Calculated properties

Compound  Space group  System  Method  Remark  Result
tetragonal YIrSi3 (yttrium iridium silicide)  I4mm  -  DFT (r2SCAN)  -  a-axis lattice constant 4.174 Å; c-axis lattice parameter 9.784 Å; mass density 7.118 g/cc; mean nearest-neighbour distance 2.485 Å; separation of the closest pair of atoms 2.324 Å
ScHf5N5  P-1  C substituting for N (site 2 of 3), 1 in 15  DFT (r2SCAN)  -  a-axis lattice constant 4.530 Å; unit-cell parameter b 5.540 Å; c-axis lattice parameter 6.394 Å; average nearest-neighbor distance at the 6-coordinate dopant site 2.256 Å; change in average atomic volume 0.573 %
InGaBAs3  Imm2  Sn substituting for In, 1 in 5  DFT (r2SCAN)  -  a-axis lattice constant 3.858 Å; unit-cell parameter b 3.900 Å; c-axis lattice parameter 17.03 Å; average nearest-neighbor distance at the 4-coordinate dopant site 2.593 Å; change in average atomic volume 0.782 %
trigonal BaSrPt intermetallic  P3m1  -  DFT (r2SCAN)  -  a-axis lattice constant 4.483 Å; c-axis lattice parameter 7.328 Å
monoclinic TiRu3O8 (titanium ruthenium oxide)  P2/m  -  DFT (r2SCAN)  -  a-axis lattice constant 4.533 Å; unit-cell parameter b 3.068 Å; c-axis lattice parameter 9.014 Å
monoclinic NbOBrI2  C2  tin incorporated on the niobium sublattice, dopant: Sn, 16.7%  r2SCAN+D3(BJ)  -  a-axis lattice constant 14.46 Å; unit-cell parameter b 3.880 Å; c-axis lattice parameter 12.30 Å; average nearest-neighbor distance at the 2-coordinate dopant site 2.052 Å; change in average atomic volume -0.002 %
ScBr3 (scandium bromide)  -  selenium incorporated on the bromine sublattice in a sheet, dopant: Se, 16.7%  hybrid DFT (HSE06)  -  a-axis lattice constant 6.753 Å; vertical distance between the top and bottom atoms 3.183 Å; average nearest-neighbor distance at the 2-coordinate dopant site 2.686 Å; relative variation of the area per atom -0.932 %
monoclinic Mg2TaN3 (magnesium tantalum nitride)  C2/c  -  hybrid DFT (HSE06)  -  a-axis lattice constant 9.456 Å; unit-cell parameter b 6.156 Å; c-axis lattice parameter 5.674 Å; mass density 6.152 g/cc; mean nearest-neighbour distance 2.005 Å; ∠(a, c) of the conventional cell 117.4 degrees
tetragonal Hf2TaRu intermetallic  P4/mmm  zirconium incorporated on the hafnium sublattice, 1 of 16 replaced  DFT (r2SCAN)  -  a-axis lattice constant 3.224 Å; c-axis lattice parameter 7.110 Å; average nearest-neighbor distance at the 13-coordinate dopant site 3.047 Å; change in average atomic volume 0.204 %
Mg4CdZnSe6  P2/m  -  DFT (r2SCAN)  -  a-axis lattice constant 6.731 Å; unit-cell parameter b 3.883 Å; c-axis lattice parameter 9.494 Å
hexagonal Ag5In intermetallic  P-62m  gallium incorporated on the indium sublattice, 1 of 6 replaced  DFT (r2SCAN)  -  a-axis lattice constant 5.061 Å; c-axis lattice parameter 4.814 Å; average nearest-neighbor distance at the 12-coordinate dopant site 2.895 Å; change in average atomic volume -0.867 %
cubic UAgCu4 intermetallic  F-43m  hafnium incorporated on the uranium sublattice, 1 of 4 replaced  DFT (PBEsol)  not the ground state  a-axis lattice constant 6.989 Å; average nearest-neighbor distance at the 16-coordinate dopant site 2.897 Å; change in average atomic volume -1.880 %